Formula  Symmetry  Theory  Density [g/cm³]  Energy above competing phases [meV/atom]  Cohesive energy [eV/atom]  States at Fermi level [per eV per atom]
Fe4Rh3Pd  Im-3m  r²SCAN  9.76  43  5.06  0.83